Simulation summary

cyclo[C(CH$_{2}$CH$_{3}$)(O)CCCHCH]_ad + O_ad → cyclo[C(CH$_{2}$CH$_{3}$)(O)CCCCH]_ad + OH_ad on the (10$\bar{1}$5) surface of Ru by harmonic transition-state theory on rev-vdW-DF2 (remark: this method missed its lab check on barriers) → log10(k$_{f}$/s⁻¹) at 200 °C, per site at unit coverages -4.1, log10(k$_{f}$/s⁻¹) at 300 °C, per site at unit coverages -1.0, log10(k$_{f}$/s⁻¹) at 400 °C, per site at unit coverages 1.1, log10 of the reverse reaction rate per site in s⁻¹ at unit coverages and 300 °C 2.0
surface reaction HCOOH(ads) → COOH(ads) + H(ads) on Cp-covered Mo(110) (2.3 Cp nm⁻²), 1.75 nm² cell by harmonic transition-state theory on r2SCAN+rVV10//rev-vdW-DF2 (remark: the same calculation in rev-vdW-DF2 missed its lab check on clean surfaces' barriers) → log10 k$_{fwd}$ (s⁻¹) at 200 °C 10.8, log10 k$_{fwd}$ (s⁻¹) at 300 °C 11.2, log10 k$_{fwd}$ (s⁻¹) at 400 °C 11.5, log10 of the reverse reaction rate per site in s⁻¹ at unit coverages and 300 °C 4.5
conversion of adsorbed CH$_{2}$CHCHCHO and adsorbed oxygen into adsorbed CH$_{2}$CHCHCO and adsorbed OH on Rh(211) by harmonic transition-state theory on r2SCAN+rVV10//rev-vdW-DF2 (remark: the same calculation in rev-vdW-DF2 missed its lab check on barriers; the slab's lower magnetic state isn't used) → log10(k$_{f}$/s⁻¹) at 200 °C, per site at unit coverages -2.3, log10(k$_{f}$/s⁻¹) at 300 °C, per site at unit coverages 0.3, log10(k$_{f}$/s⁻¹) at 400 °C, per site at unit coverages 2.2, log10 of the reverse reaction rate per site in s⁻¹ at unit coverages and 300 °C -0.6
decomposition of adsorbed Ir(CH$_{2}$CHCH$_{2}$)(CO)$_{2}$ to adsorbed Ir(CO)$_{2}$ and adsorbed CH$_{2}$CHCH$_{2}$ on the Ir(211) surface by harmonic transition-state theory on RPBE//rev-vdW-DF2 → log10 k$_{fwd}$ (s⁻¹) at 200 °C 9.6, log10 k$_{fwd}$ (s⁻¹) at 300 °C 10.3, log10 k$_{fwd}$ (s⁻¹) at 400 °C 10.7, log10 of the reverse reaction rate per site in s⁻¹ at unit coverages and 300 °C 1.9